molybdenum chromium ruthenium nitride (Mo2CrRuN4) [P3m1, no. 156] was studied in PBEsol+DMFT, where its largest long-lived d-shell local moment in the paramagnetic state equals 0.338 Bohr magnetons, its maximum equal-time d-shell moment equals 1.941 Bohr magnetons and its quasiparticle mass renormalisation equals 1.281.
Within PBEsol+D3, GeSSe [Ima2, no. 46] (in the SiSSe lattice) (remark: doubtful) is found to have a harmonic mean of the directional hole effective masses of 1.400 mₑ.
PtGaAlIn6O8 [F-43m, no. 216] was studied in MACE-MPA-0 (machine-learned potential), where its enthalpy of formation equals -1.71 eV/atom.
Within mBJ, Al8P5As3 [Amm2, no. 38] is found to have a harmonic mean of the directional hole effective masses of 0.410 mₑ.
Within HSE06, USbBi [P4/nmm, no. 129] (+2.4% (001) biaxial strain) is found to have a calculated bandgap energy of 0.00 eV.
RhCo2Pt2Al5 intermetallic [P4/mmm, no. 123] was studied in HISS (remark: doubtful), where its min. optical phonon freq. at Γ (imag. as negative) equals 66.37 cm-1.
manganese gallium germanide (Mn5Ga2Ge) [I-4m2, no. 119] (+1% (001) biaxial strain) was studied in PBEsol (remark: not the ground state), where its net magnetization equals 0.00 μB/atom.
cadmium hafnium nitride (CdHfN2) [P3m1, no. 156] was studied in LDA, where its volume per atom equals 13.1 Å^3/atom.